PET-OMat-S (machine-learned potential) predicts that Au$_{4}$CuIn$_{5}$ (P3m1, No. 156) has a G$_{VRH}$ of 8.25 GPa, an E$_{VRH}$ of 23.65 GPa, an elastic stiffness coefficient c$_{11}$ of 56.20 GPa, an elastic stiffness coefficient c$_{12}$ of 51.73 GPa, an elastic stiffness coefficient c$_{13}$ of 50.09 GPa and an elastic stiffness coefficient c$_{33}$ of 163.1 GPa. Stillinger-Weber (force field) gives ordered Cd$_{0.6}$Hg$_{0.4}$Se (Imm2, No. 44) a G$_{VRH}$ of 25.68 GPa, an E$_{VRH}$ of 66.29 GPa, a Poisson's ratio from the Hill-averaged bulk and shear moduli of 0.291, an aggregate compressional wave velocity V$_{P}$ of 3.589 km s⁻¹, an isotropic aggregate V$_{S}$ of 1.950 km s⁻¹ and a Debye temperature from elastic wave velocities of 213.7 K. PET-OMAD-S (machine-learned potential) gives Ti$_{2}$InSi (P4/mmm, No. 123) (on the lattice of Ti2InGa) a G$_{VRH}$ of 38.49 GPa, an E$_{VRH}$ of 102.6 GPa, an elastic stiffness coefficient c$_{11}$ of 191.9 GPa, an elastic stiffness coefficient c$_{12}$ of 53.97 GPa, an elastic stiffness coefficient c$_{13}$ of 59.80 GPa and an elastic stiffness coefficient c$_{33}$ of 189.2 GPa. SevenNet-l3i5 (machine-learned potential) gives Ba$_{2}$SrSn$_{2}$O$_{7}$ (I4/mmm, No. 139) a G$_{VRH}$ of 64.04 GPa, an E$_{VRH}$ of 161.2 GPa, an elastic stiffness coefficient c$_{11}$ of 210.4 GPa, an elastic stiffness coefficient c$_{12}$ of 57.69 GPa, an elastic stiffness coefficient c$_{13}$ of 66.83 GPa and an elastic stiffness coefficient c$_{33}$ of 197.8 GPa.